Compound & Case & Method & Remark & Result \\
\hline
amorphous SiO2 with 1.4 free OH per nm² & etch step (*O)3SiF + HF(g) + HF(g) → (*O)2SiF2 + *OH + HF(g) (HF breaking the Si-O back bond, with a second HF as the proton's relay), at the Si that starts bonded to F at 1.58, O at 1.63, O at 1.63 and O at 1.65 Å, whose 1.65 Å bond breaks, 1.45 nm² cell & transition-state theory on r2SCAN+rVV10 & this method missed its lab check on barriers; a lower adsorbed state, with the proton already passed, may exist; a lower path may exist; one patch of a glass that a learned potential made; one site of one small amorphous model; other bonds change too; the surface is metastable, as it has a lower form & log10 of the rate constant of crossing the barrier in s⁻¹ (from the adsorbed state, 25 °C) -5.1; log10 of the rate constant of crossing the barrier in s⁻¹ (from the adsorbed state, 250 °C) 2.4; log10 of the rate constant of crossing the barrier in s⁻¹ (from the adsorbed state, 600 °C) 6.4 \\
(2×1)-reconstructed Si$_{0.5}$Ge$_{0.5}$(100) surface with each dimer atom capped by a single hydrogen atom & reaction Si-H* + MoO2Cl2 → Si-MoO2Cl* + HCl (ligand exchange on a hydrogen-ended surface), 1.22 nm² slab cell & transition-state theory on rev-vdW-DF2//r2SCAN+rVV10 & not checked against measurements; one random arrangement of the alloy & log10 of the rate constant of crossing the barrier in s⁻¹ (from the adsorbed state, 300 °C) 2.9; log10 of the rate constant of crossing the barrier in s⁻¹ (from the adsorbed state, 400 °C) 4.4 \\
Si(100)-(2×1), with one H on each dimer atom & reaction Si-H* + HfBr4 → Si-HfBr3* + HBr (ligand exchange on a hydrogen-ended surface), 1.18 nm² cell & transition-state theory on r2SCAN+rVV10 & not checked against measurements; the products lie above the transition state & log10 of the rate constant of crossing the barrier in s⁻¹ (from the adsorbed state, 300 °C) -1.3; log10 of the rate constant of crossing the barrier in s⁻¹ (from the adsorbed state, 400 °C) 0.9 \\